First-principles data

Calculations on HfNbSnO6 (Imm2) with DFT (PBE) yield an average volume per atom of 11 A^3/atom.